| Compound | Space group | System | Theory | Remark | Result |
|---|---|---|---|---|---|
| ordered Hf0.5Ti0.5N | P4/mmm | +1% biaxial strain parallel to (001) | PET-OMAD-S (machine-learned potential) | - | strain-induced change in total energy 4.258 meV per atom; average of the two in-plane principal stresses (tension taken as positive) 6.382 GPa |
| SrPtSb | P-6m2 | -0.75% biaxial strain parallel to (0001) | PET-OMat-S (machine-learned potential) | - | strain-induced change in total energy 1.426 meV per atom; average of the two in-plane principal stresses (tension taken as positive) -1.130 GPa |
| NaLiFe2P2 | P4mm | +0.5% biaxial strain in the (001) plane | PET-MAD-S 1.6 (machine-learned potential) | - | strain-induced change in total energy 0.378 meV per atom; average of the two in-plane principal stresses (tension taken as positive) 0.812 GPa |
| beta-Sn3N4 | - | uniaxial ε_[0001] = -4.5%, ε_⊥ = 0 | DFT (PBEsol) | doubtful | strain-induced change in total energy 29.66 meV per atom |
| ordered Hf0.5Zr0.5S2 | P-3m1 | ε_[1-100] = -4.5%, uniaxial | MACE-MPA-0+D3(BJ) (machine-learned potential) | - | strain-induced change in total energy 20.32 meV per atom; σ_uniaxial (tensile > 0) -6.455 GPa |
| TiMoS4 | P-6m2 | -4.5% biaxial strain parallel to (0001) | GFN1-xTB (tight binding) | doubtful: it relaxed to a cell whose proportions differ from the given one's by over 8% | strain-induced change in total energy 44.88 meV per atom; average of the two in-plane principal stresses (tension taken as positive) -9.952 GPa |
| Pb2TiNbO6 | P4/mmm | -1.5% biaxial strain in the (001) plane | MACE-MPA-0 (machine-learned potential) | - | strain-induced change in total energy 5.525 meV per atom; average of the two in-plane principal stresses (tension taken as positive) -4.567 GPa |
| HgSiNP | P3m1 | ε_[11-20] = +1.5%, uniaxial | rSCAN | - | strain-induced change in total energy 1.531 meV per atom; σ_uniaxial (tensile > 0) 1.903 GPa |